First-principles data

compound	symmetry	case	theory	surface energy [J/m2]
PtAu3	R-3m	(11-20) surface, 8.5 Å film	PET-OMat-S (machine-learned potential)	1.13